DFT results

sulvanite Cu<sub>3</sub>NbS<sub>4</sub> (P-43m)
functional: a learned potential, quasi-harmonic to first order, on a structure that the potential relaxed and DFT didn't
thermal expansion coefficient along the c axis at 300 K from a machine-learned potential: 13.1 10⁻⁶/K